{"formula": "IrBi3", "sg": "Im-3", "xc": "r2SCAN+rVV10", "ε″ (interband, 3 eV)": 17, "ε″ (interband, 5 eV)": 7.7}
{"formula": "Y4GaSeS2", "sg": "P2/m", "xc": "r2SCAN", "ε″ (interband, 3 eV)": 6.5, "ε″ (interband, 5 eV)": 5.8}
{"formula": "Cu6Zn", "sg": "R-3", "xc": "r2SCAN", "ε″ (interband, 0.5 eV)": 38, "ε″ (interband, 0.75 eV)": 10, "ε″ (interband, 1 eV)": 4.9, "ε″ (interband, 1.25 eV)": 2.5, "ε″ (interband, 1.5 eV)": 1.7, "ε″ (interband, 2 eV)": 4.4}
{"formula": "Ba2BiPtO6", "sg": "Fm-3m", "xc": "r2SCAN", "ε″ (interband, 0.5 eV)": 11, "ε″ (interband, 0.75 eV)": 4.5, "ε″ (interband, 1 eV)": 1.1, "ε″ (interband, 1.25 eV)": 0.32, "ε″ (interband, 1.5 eV)": 0.66, "ε″ (interband, 2 eV)": 2.4}
{"formula": "Rb2Mg5Pb3", "sg": "I4/mmm", "xc": "r2SCAN", "ε″ (interband, 0.5 eV)": 7.7, "ε″ (interband, 0.75 eV)": 7.9, "ε″ (interband, 1 eV)": 9.2, "ε″ (interband, 1.25 eV)": 11, "ε″ (interband, 1.5 eV)": 17, "ε″ (interband, 2 eV)": 24}
{"formula": "SrCaGa4", "sg": "Imm2", "xc": "r2SCAN", "ε″ (interband, 0.5 eV)": 23, "ε″ (interband, 0.75 eV)": 25, "ε″ (interband, 1 eV)": 25, "ε″ (interband, 1.25 eV)": 28, "ε″ (interband, 1.5 eV)": 28, "ε″ (interband, 2 eV)": 26}
{"formula": "Ir2PtZn4", "sg": "Cmmm", "xc": "r2SCAN", "ε″ (interband, 3 eV)": 12, "ε″ (interband, 5 eV)": 5.8}
{"formula": "TiRuRhSn", "sg": "F-43m", "xc": "r2SCAN", "ε″ (interband, 0.5 eV)": 26, "ε″ (interband, 0.75 eV)": 23, "ε″ (interband, 1 eV)": 18, "ε″ (interband, 1.25 eV)": 9.3, "ε″ (interband, 1.5 eV)": 15, "ε″ (interband, 2 eV)": 20}
{"formula": "LaMg2Ru", "sg": "Pnma", "xc": "r2SCAN", "ε″ (interband, 0.5 eV)": 54, "ε″ (interband, 0.75 eV)": 24, "ε″ (interband, 1 eV)": 30, "ε″ (interband, 1.25 eV)": 22, "ε″ (interband, 1.5 eV)": 18, "ε″ (interband, 2 eV)": 19}
{"formula": "YPdGa3", "sg": "Pnma", "xc": "r2SCAN", "ε″ (interband, 3 eV)": 17, "ε″ (interband, 5 eV)": 7.1}
{"formula": "Sc2Ga8Al", "sg": "P4/mmm", "xc": "r2SCAN", "ε″ (interband, 3 eV)": 15, "ε″ (interband, 5 eV)": 7.3}
{"formula": "YPtIn", "sg": "P-62m", "xc": "r2SCAN", "ε″ (interband, 3 eV)": 11, "ε″ (interband, 5 eV)": 7.9}
{"formula": "La4SnTe2S", "sg": "Imma", "xc": "r2SCAN+rVV10", "ε″ (interband, 0.5 eV)": 21, "ε″ (interband, 0.75 eV)": 8.9, "ε″ (interband, 1 eV)": 6.1, "ε″ (interband, 1.25 eV)": 5.7, "ε″ (interband, 1.5 eV)": 6.9, "ε″ (interband, 2 eV)": 7.5}
{"formula": "Ca2Ni3ZnP4", "sg": "P-4m2", "xc": "r2SCAN", "ε″ (interband, 3 eV)": 10, "ε″ (interband, 5 eV)": 9.3}
{"formula": "Y3Au2Ge4", "sg": "C2/m", "xc": "r2SCAN", "ε″ (interband, 0.5 eV)": 44, "ε″ (interband, 0.75 eV)": 33, "ε″ (interband, 1 eV)": 29, "ε″ (interband, 1.25 eV)": 21, "ε″ (interband, 1.5 eV)": 21, "ε″ (interband, 2 eV)": 19}
{"formula": "Tb4SiBr6", "sg": "Pbam", "xc": "r2SCAN+rVV10", "ε″ (interband, 3 eV)": 2.5, "ε″ (interband, 5 eV)": 2.6}